Computed values

## Ca₄Cl₅F₃ in Pm
WC results
formation energy from the elements: -3.23 eV per atom

## ZrTa₂C in P6₃/mmc
hybrid DFT (HSE06) results
formation energy from the elements: -0.43 eV per atom

## Na₃ZnF₆ in R3
hybrid DFT (HSE06) results
formation energy from the elements: -2.33 eV per atom

## BaCaZn₂Ge₂ in P3̄m1
DFT-PBEsol results
formation energy from the elements: -0.54 eV per atom

## TaNiGa in I4mm
MACE-MPA-0 (machine-learned potential) results
formation energy from the elements: -0.33 eV per atom

## TiVC in R-3m
DFT (r2SCAN) results
formation energy from the elements: -0.63 eV per atom

## TiIrCuAl6 in P4mm
DFT-PBEsol results
formation energy from the elements: -0.24 eV per atom

## NaLi2F3 in Immm
DFT (r2SCAN) results
formation energy from the elements: -3.05 eV per atom

## SrCaIr₄Ge₄ in Cmmm
DFT (r2SCAN) results
formation energy from the elements: -0.72 eV per atom

## SrGaAlTe₄ in P4/nbm
r2SCAN+D3(BJ)-ATM results
formation energy from the elements: -0.94 eV per atom

## Fr₂RhF₅ in P4/mmm
r2SCAN+D3(BJ) results
formation energy from the elements: -2.45 eV per atom

## Cs₂SnBrCl₃I₂ in Fmm2
DFT (LDA) results
formation energy from the elements: -1.57 eV per atom

## SrCoCu₂O₄ in P4/mmm
DFT (r2SCAN) results
remark: doubtful: the cell isn't fully relaxed
formation energy from the elements: -1.38 eV per atom

## AgCs2AlF6 in Fm-3m
DFT (r2SCAN) results
formation energy from the elements: -3.08 eV per atom

## Be4ZnSe5 in I-4m2
SevenNet-l3i5 (machine-learned potential) results
formation energy from the elements: -0.78 eV per atom

## silver bismuth tungstate (AgBiW₂O₈) in P1̄
DFT-PBEsol results
formation energy from the elements: -1.75 eV per atom

## W₄Cu₃ in P6/mmm
PET-MAD-S 1.6 (machine-learned potential) results
formation energy from the elements: 0.32 eV per atom

## CaLa2PtO in P4/mmm
WC results
remark: doubtful: it includes the strain energy of another functional's geometry
formation energy from the elements: -1.53 eV per atom

## Ca2GaSi3 in Pmm2
rev-vdW-DF2 results
remark: doubtful: it includes the strain energy of another functional's geometry
formation energy from the elements: -0.41 eV per atom

## TaTi₃Sb₂P₂ in P3m1
DFT (r2SCAN) results
formation energy from the elements: -0.88 eV per atom

## NiAl2 in Fm-3m
DFT-PBEsol results
formation energy from the elements: -0.44 eV per atom

## Ru₃Si₂ in P3̄m1
DFT (r2SCAN) results
formation energy from the elements: -0.35 eV per atom

## LaHTeSe in Pm
DFT (r2SCAN) results
remark: doubtful: it includes the strain energy of another functional's geometry
formation energy from the elements: -1.25 eV per atom

## Rh₂Ge in P6̄2m
PET-OMAD-S (machine-learned potential) results
formation energy from the elements: -0.40 eV per atom